Simulation summary

intermediate IM2 in the W-O bond-breaking reaction of HF2⁻(aq) with the WO3 model cluster WO2(OH)-OWO2OH, 6 further explicit waters, etchant at 1 mol/L, a path on which the metal first binds the new group; at this point: with the bond whole and a new group other than water on the metal | B3LYP-D4/C-PCM | W-O bond distance (bond to the leaving group): 1.904 Å
second transition state for cleavage of the W–O bond in the WO3 cluster model WO2(OH)-OWO2OH by HF2⁻ in water, 4 further explicit waters, etchant at 1 mol/L, a path on which the metal first binds the new group; at this point: W-F forms | B3LYP-D4/C-PCM | W-O bond distance (bond to the leaving group): 1.899 Å | absolute value of the imaginary frequency: 73 cm^-1 | r(W–F, forming): 3.428 Å | angle between the forming bond and the leaving-group bond: 71 deg
gas-phase protolysis W((CH3)3CN)2(N(CH3)2)2 + CH3OH → W((CH3)3CN)2(N(CH3)2)(CH3O) + HN(CH3)2 | ωB97X-D3(BJ) | interatomic distance R(W-O) of the newly created bond in the first product: 1.91 Å | W–O Mayer bond order in the first product (new bond): 0.99 | Hirshfeld partial charge on the W atom of the first product: 0.68 e | length of the new hydrogen–nitrogen bond in the second reaction product: 1.01 Å | MBO of the newly formed H–N bond in product 2: 0.98
WOCl4(g) + CH3C(O)OH(g) → WO(CH3C(O)O)Cl3(g) + HCl(g) | ωB97X-D3(BJ) | interatomic distance R(W-O) of the newly created bond in the first product: 2.04 Å | W–O Mayer bond order in the first product (new bond): 1.09 | Hirshfeld partial charge on the W atom of the first product: 0.71 e | length of the new hydrogen–chlorine bond in the second reaction product: 1.28 Å | MBO of the newly formed H–Cl bond in product 2: 0.99